Simulation summary

surface-bound CH3CH2CH3 on silicon-terminated Mo3Si(110) by r2SCAN+rVV10//rev-vdW-DF2 (remark: the same calculation in rev-vdW-DF2 missed its lab check) → surface binding energy of the adsorbate, E_b (negative if bound) -0.39 eV, formation energy w.r.t. CH4(g) + H2(g) 1.11 eV
SiH2(NHtBu)2 adsorbed on a free monolayer of MoS2, not dissociated, surface concentration 0.72E14 cm-2 by RPBE-D3//r2SCAN+rVV10 (remark: not checked against measurements) → adsorption energy, negative when adsorption is favourable -0.73 eV